Simulation summary

| formula | space group | system | theory | remark | result | expt. |
|---|---|---|---|---|---|---|
| Hg1 Pb2 S2 Se1 | C2/c, no. 15 | - | HSE06 | - | formation energy per atom -0.42 eV atom⁻¹ | - |
| MoO3-II | P21/m | +4.5% biaxial strain in the (001) plane, other dimensions held | rVV10 | without LO-TO splitting | ω$_{max}$(Γ) 984 cm-1 | unstrained MoO3 (Pnma): highest zone-centre phonon 996 cm⁻¹ (298 K, b_u Mo-O1 stretch, infrared spectroscopy) |
| C1 Ca2 Ge1 Os2 Si1 | Cm, no. 8 | - | HSE06 | - | formation energy per atom -0.47 eV atom⁻¹ | - |
| Hf2NbGe | P4/mmm | - | rSCAN | - | formation energy per atom -0.37 eV atom⁻¹ | - |
| Zn2SbBr | I-42d | - | r²SCAN | - | average volume per atom 28.4 Å³/atom | - |
| orthorhombic bismuth metasilicate | Cmc2$_1$, no. 36 | -1% biaxial strain in the (100) plane | MACE-MPA-0 (machine-learned potential) | - | strain energy E$_s$ 1.300 meV atom⁻¹; average in-plane stress (tensile positive) -1.444 GPa | - |
| Ag2 Ca1 S4 Si1 | I222, no. 23 | - | r²SCAN | - | conduction-band effective mass 0.29 m₀ | - |
| Al4 As3 Ga1 P2 | I$\bar{4}$m2, no. 119 | +1.5% uniaxial strain along [110], other dimensions held | PBEsol | - | static dielectric constant κ 11.8 | - |
| Ni2 Pt1 | Cmcm, no. 63 | - | r²SCAN | - | lowest optical-branch frequency at the BZ center (negative for an imaginary mode) 104.3 cm-1 | - |
| Al4 N1 Sb3 | I$\bar{4}$2m, no. 121 | +1.5% uniaxial strain along [110] | r²SCAN | - | computed min. direct gap 0.626 eV | - |
| Hf1 Sn1 Zr1 | I4mm, no. 107 | on the lattice of HfNbSn | PBEsol | - | phonon resistivity ρ$_{ph}$ perpendicular to c at T = 300 K 55.87 micro-ohm cm; phonon-limited electrical resistivity ρ$_c$ at 300 K 28.99 micro-ohm cm; electron-phonon coupling strength λ 0.355; mean free path of electrons at 300 K 6.266 nm | - |
| Y2WN4 | Fddd | - | r²SCAN+D3(BJ) | - | lowest optical-branch frequency at the BZ center (negative for an imaginary mode) 85.05 cm-1; average high-frequency dielectric constant 6.282; orientationally averaged refractive index in the long-wavelength limit 2.506 | - |